- SnO in Pmn2$_1$, no. 31, +2.25% shear strain between [100] and [010]: HSE calculated smallest direct gap 2.732 eV; vs observed: unstrained SnO (P4/nmm): smallest direct gap = 2.27 eV
- NbRhSn in F$\bar{4}$3m, no. 216: r²SCAN bulk modulus 170 GPa
- Cu$_3$AsSe$_4$ in P$\bar{4}$3m, no. 215: GGA-PBEsol Poisson's ratio (Hill average) 0.370, longitudinal speed of sound in a polycrystal 4.189 km/s, transverse speed of sound in a polycrystal 1.903 km/s, elastic Debye temperature 231.2 K; vs observed: Cu3AsSe4 (I-42m): longitudinal speed of sound = 3.5 km/s (298 K, ultrasound), transverse speed of sound = 2.1 km/s (298 K, ultrasound); Cu3AsSe4 (sphalerite, F-43m): Debye temperature = 169 K
- SrTa$_2$O$_6$ in P$\bar{3}$1m, no. 162: HSE energy of formation -3.1 eV/atom
- K2BaS2 in I4/mmm: r2SCAN0 volume 30 Å³/atom
- IrAsTe in Pmn2$_1$, no. 31: rSCAN volume 21 Å³/atom
- YNiB$_2$ in Amm2, no. 38, +1.5% uniaxial strain along [100]: HSEsol volume 13 Å³/atom
- MgLaPt2Al2 in P-3m1: r²SCAN (remark: without LO-TO splitting) top optical phonon 345 cm-1
- Ag$_2$ZnSiS$_4$ in Pc, no. 7: r²SCAN (remark: without LO-TO splitting) top optical phonon 516 cm-1
- GaAlS$_2$Se in Cm, no. 8, +1% biaxial strain in the (100) plane, other dimensions held: GGA-PBEsol (remark: without LO-TO splitting) top optical phonon 483 cm-1
- HfZrAu$_4$Cu$_2$Zn$_4$ in C2/m, no. 12: r2SCAN+SOC (remark: doubtful: the cell and its end members may not have kept one structure) energy of mixing from ZrAu2CuZn2 and HfAu2CuZn2 in the P-3m1 structure 0.315 meV/atom
- In2AsBi in I-42d: HSE calculated band gap 0.0 eV